compound & space group & system & theory & remark & result \\
\hline
pyrochlore Lu2Ge2O7 & Fd-3m & - & HSE & - & optical transition energy (median) 11.60 eV \\
AuCuS$_4$ & P2/c & - & r²SCAN & - & optical transition energy (median) 1.495 eV \\
ZrFe$_2$Sn & Fm$\bar{3}$m & - & mBEEF & - & optical transition energy (median) 2.740 eV \\
RbMgBO3 & P213 & - & EV93 & - & optical transition energy (median) 13.15 eV \\
LaAgS2O8 & P-3m1 & - & GGA-PBEsol & - & optical transition energy (median) 10.27 eV \\
BaSnS$_3$ & Pnma & - & r²SCAN & - & optical transition energy (median) 5.860 eV \\
pyrite-type SnO$_2$ & - & - & HSE & - & optical transition energy (median) 10.29 eV \\
NaCl-type MgSe & - & - & M06-SX & - & optical transition energy (median) 7.031 eV \\
CdSe & P42/mnm & - & revTPSS & - & optical transition energy (median) 4.704 eV \\
BeS & P4$_2$/mnm & - & HSE & - & optical transition energy (median) 8.691 eV \\
Cd$_2$Hg$_4$S$_3$Se$_3$ & Cm & - & HSE & - & optical transition energy (median) 4.522 eV \\
Na$_3$PS$_4$ & Pmn2$_1$ & - & DFT-LDA & - & optical transition energy (median) 6.763 eV \\
wurtz-stannite Li$_2$CdGeO$_4$ & - & mercury-for-cadmium substitution (Hg$_{Cd}$), 1 of 4 replaced & optPBE-vdW & - & optical transition energy (median) 8.059 eV \\
YLuTa2O8 & I-4 & - & HSE & - & optical transition energy (median) 10.82 eV \\
Hf$_2$Ti$_4$SiGeO$_{16}$ & Immm & - & PBEsol0 & - & optical transition energy (median) 9.302 eV \\
RbAlSe2 & C2/c & - & WC & - & optical transition energy (median) 6.141 eV \\
Pb2HfZrO6 & R-3 & - & ωB97X & doubtful: the step to a band edge, which was taken from another method's bands, may not hold here & optical transition energy (median) 12.52 eV \\
K$_2$Al$_2$Se$_3$S & P1 & - & HSE06+BSE & - & optical transition energy (median) 6.232 eV \\
InGa$_2$Al$_5$N$_8$ & C222 & - & GGA-PBEsol & - & optical transition energy (median) 7.540 eV \\
Li4SrBi2 & C2/m & - & DD-RSH-CAM & - & optical transition energy (median) 3.353 eV \\
CsZnAgS$_2$ & Cmme & - & HSE & - & optical transition energy (median) 7.097 eV \\
Ir$_4$As$_4$Te$_3$Se & R3 & - & SCAN0 & - & optical transition energy (median) 5.476 eV \\
Lu4SnGe3O14 & R-3m & - & GGA-PBEsol & - & optical transition energy (median) 9.048 eV; mixing energy relative to Lu$_2$Sn$_2$O$_7$ and Lu$_2$Ge$_2$O$_7$ in the Fd$\bar{3}$m structure 3.700 meV atom⁻¹; hole conductivity effective mass (directional harmonic mean) 1.571 m₀ \\
BiSbOS2 & Cmc21 & - & GGA-PBEsol & - & optical transition energy (median) 3.351 eV; mixing energy relative to Bi$_2$OS$_2$ and Sb$_2$OS$_2$ in the Cmc21 structure 7.163 meV atom⁻¹; hole conductivity effective mass (directional harmonic mean) 0.452 m₀ \\
CuGaTeS & Cc & - & HSE & - & optical transition energy (median) 5.200 eV \\
BaSbO$_3$ & C2/m & - & HSE & - & optical transition energy (median) 7.029 eV \\
Li$_4$CaBi$_2$ & C2/m & - & HSE & - & optical transition energy (median) 3.468 eV \\
Na$_2$Li$_2$SnO$_4$ & P$\bar{1}$ & - & r²SCAN & - & optical transition energy (median) 9.236 eV \\
Yb$_2$O$_2$Se & P$\bar{3}$m1 & - & LAK & - & optical transition energy (median) 7.771 eV \\
FrLiAg2S2 & C2/m & - & HSE06+BSE & - & optical transition energy (median) 5.189 eV \\
LaTaN$_2$O & Fmmm & - & r²SCAN & - & optical transition energy (median) 4.601 eV \\
Ag$_2$ZnZrSe$_4$ & Fmm2 & - & GGA-PBEsol & - & optical transition energy (median) 3.675 eV \\